Simulation summary

| Formula | Symmetry | System | Functional | Lattice constant a [Å] | Unit cell dimension c [Å] | Average distance from the dopant site to its 6 nearest neighbors [Å] | Relative change in volume per atom [%] |
|---|---|---|---|---|---|---|---|
| trigonal LaYPd₅Zn₅ | P3m1 | In substituting for Zn (site 3 of 3), 1 in 15 | GGA-PBEsol | 5.319 | 8.601 | 2.750 | 1.316 |